First-principles data

Au3CoSn3 in R-3 | HSE06 | net magnetization: 0.27 μB per atom
MnCo4Ga3 in Pmmm | N12 (remark: doubtful: it includes the strain energy of another functional's geometry) | formation enthalpy: -0.40 eV/atom
MnCrB8 in P2/m | r2SCAN | atomic volume: 7.2 Å³ per atom
CdBe7S5Se3 in P3m1 | r2SCAN | unit-cell edge length a: 3.594 Å | c-axis length: 23.89 Å | ρ: 3.559 g/cc | avg. NN distance rNN: 2.162 Å
InSiTe3, sheet, -3% biaxial strain in its plane | PET-OMat-S (machine-learned potential) | strain energy Es: 15.69 meV atom⁻¹ | mean normal membrane stress (tension positive): -2.025 N/m
wurtz-stannite Cu2CdSiS4, +1.5% biaxial strain in the (010) plane, other dimensions held | HSE06 | calculated lowest direct bandgap: 2.231 eV | strain energy Es: 4.402 meV atom⁻¹ | mean in-plane stress σ∥ (positive = tensile): 2.472 GPa; vs experiment: unstrained Cu2CdSiS4 (orthorhombic, Pmn21): band gap = 2.45 eV
MgCN2 in R-3m, -2% uniaxial strain along [0001] | PBEsol | hole conductivity effective mass (directional harmonic mean): 1.164 m_0 | strain energy Es: 4.638 meV atom⁻¹ | uniaxial stress (tension positive): -6.752 GPa
Pb4GeSe5 in I4 | LDA (remark: doubtful: it includes the strain energy of another functional's geometry) | formation enthalpy: -0.48 eV/atom